compound, space group, method, result
CoAlB4, "Pbam, no. 55", r2SCAN, formation energy 0.00 eV per atom
HoGaBr6, "C2/m, no. 12", r2SCAN+rVV10, volume 33.3 Å³ per atom